We ran SevenNet-l3i5 (machine-learned potential) on a neutral missing oxygen atom (v_O) (site 2 of 2) in ScInGa₂O₆ (R3) (supercell size: 40 atoms, reference: pure elements) and found that its formation energy is 4.25 eV.
We ran r²SCAN on a neutral Si vacancy (site 5 of 7) in SnSi7C8 (Pm) (32-atom cell, from the pure elements) and found that its formation energy is 6.66 eV.
We ran PET-OMAD-S (machine-learned potential) on a neutral Te-on-Hf antisite in a sheet of HfTe2 (36-atom cell, Te-rich) and found that its formation energy is 0.95 eV.
When neutral lithium in an interstitial position (Liᵢ) in MgCu₂GeTe₄ (I-4) (supercell size: 32 atoms, reference: pure elements) is calculated with PBE+D3 (remark: doubtful: it includes the strain energy of another functional's geometry), the formation energy is -0.59 eV.